## HInO2(1 0 0) (Pmn21, orthorhombic), 4.9 Å film
HSE06@PBE results
E_vac − E_CBM: 4.36 eV

## ordered In0.25Ga0.25Al0.5P(11-20) (P3m1, trigonal), 9.8 Å film
PBEsol results
calculated bandgap energy: 1.50 eV

## KSrVO4 (Pnma), Y substituting for Sr, 1 in 4
rSCAN results
remark: doubtful: it includes the strain energy of another functional's geometry
substitutional energy: 0.08 eV

## ordered Cs0.5Rb0.5NiCl3 (P-6m2, hexagonal)
LDA results
remark: doubtful: it includes the strain energy of another functional's geometry
ΔEf: -1.37 eV per atom

## Y3FeCu (P63/m, hexagonal)
PBE+rVV10L results
remark: doubtful: it includes the strain energy of another functional's geometry
mixing enthalpy with respect to P63/m Y3Cu2 and P63/m Y3Fe2: 28.3 meV per atom

## PtAl4(1 1 0) (I4/m, tetragonal), 8.8 Å film
PBEsol results
⟨dNN⟩: 2.553 angstrom
slab thickness d between the centres of the outermost atoms: 8.122 angstrom
minimum interatomic distance: 2.528 angstrom

## Au5Sn (R32, rhombohedral), neutral Au monovacancy (next to 9 Au and 3 Sn), 24-atom cell, Au-rich
r2SCAN results
formation enthalpy: 0.14 eV

## thallium arsenic selenide (R3m, rhombohedral)
r2SCAN results
calculated maximum gap around the Fermi energy: 1.006 eV
calculated E_LUMO − E_HOMO: 1.006 eV
experimental value: band gap 1.3 eV

## NiAg (P4/mmm, tetragonal)
rSCAN results
remark: doubtful
density of states within about 0.4 eV of the Fermi energy: 0.956 states/eV per atom
spin polarisation in the vicinity of the Fermi level: -54.83 %

## ScNi2 (Fd-3m), Ti substituting for Sc, 1 in 8
PBEsol results
unit cell dimension a: 6.787 angstrom
average of the 16 shortest interatomic distances from the doping site: 2.818 angstrom
volume change per atom: -1.052 %

## InAlO3 (R-3c, rhombohedral)
MACE-MPA-0 (machine-learned potential) results
bulk modulus: 176 GPa

## GeZrO4(0 1 0) (Cmmm, orthorhombic), 6.7 Å film
HSE06@PBE results
ionization potential: 8.78 eV

## AlTaO4 (P2/c), (001) surface, 4.9 Å film
HSE06@PBE results
calculated minimum direct band gap: 4.581 eV

## ScInSiGeO7 (P1, triclinic)
MACE-MPA-0 (machine-learned potential) results
bulk modulus: 139 GPa

## SiSn (Ama2), (100) surface, 4.2 Å film, hydrogen-capped
PBEsol results
E_vac − E_CBM: 3.16 eV

## titanium monoxide (P-62m, hexagonal)
r2SCAN results
remark: doubtful
density of states within about 0.2 eV of the Fermi energy: 0.098 states/eV per atom

## ordered Hf0.5Zr0.5O2 (Pban, orthorhombic), Bi incorporated on the Zr sublattice, 1 in 4
PBEsol results
remark: doubtful: it includes the strain energy of another functional's geometry
substitutional energy: 8.25 eV

## LiNbO3-type lithium tantalate(11-20), 7.7 Å film
SevenNet-l3i5+D3(BJ) (machine-learned potential) results
surface energy per unit area: 1.59 J m⁻²

## InGa5As6 (P3m1)
PBEsol results
ΔEf: -0.27 eV per atom

## Ga2CS(11-20) (R3m, rhombohedral), 8.8 Å film
PBE+D3(BJ) results
E_vac − E_CBM: 4.36 eV

## 3R-tungsten disulfide, neutral S monovacancy (site 2 of 2), 36-atom cell, W-rich
PBE+D3(BJ) results
formation enthalpy: 1.86 eV

## TiPtSi2 (Pm, monoclinic)
PBE results
density of states within about 0.4 eV of the Fermi energy: 0.579 states/eV per atom

## Hf2GeSi3N8 (Cm)
PBE results
electron effective mass m*: 0.29 m₀

## Hf2Zr3N5 (C2/m), (100) surface, 13.9 Å film
PBEsol results
density of states within about 0.2 eV of the Fermi energy: 0.327 states/eV per atom